Computed values

1. Pt5S3Se7 in P3m1, Br substituting for Se (site 5 of 7), 4.76% Br: r2SCAN+rVV10 average DOS within approximately ±0.4 eV of the Fermi level 0.264 states/eV per atom
2. tetragonal ZrNbO$_{4}$ in P$\bar{4}$m2, #115: GGA-PBEsol (remark: doubtful) average DOS within approximately ±0.4 eV of the Fermi level 0.504 states/eV per atom